TmVO4 in I41/amd, +2% uniaxial strain along [110]; PBE (remark: doubtful: the gap is so narrow that the bands may be inverted); electron effective mass 6.95 m_e
vacancy-ordered double perovskite Rb2SnCl6 in Fm-3m; r²SCAN (remark: doubtful); hole mass (harmonic mean over directions) 1.578 m_e
MnFeO3 in R3c; r²SCAN; largest spin moment on one atom 3.971 μB
Sn₂GeSiO₈ in I4̄, #82; revTPSS (remark: doubtful: it includes the strain energy of another functional's geometry); formation energy -1.87 eV/atom
InAl₄N₅ in R3̄m, #166; PBEsol; bulk modulus 242 GPa
Al₂PAs in P4̄m2, #115, using the Ga₂PAs cell parameters; HSE06@PBE; calculated smallest direct gap 2.123 eV
Ba3ScCoO6 in R-3c; PBE+U; magnetic moment 0.00 μB/atom
Al₃CuNiCo in Amm2, #38; r²SCAN; volume 11.9 Å³/atom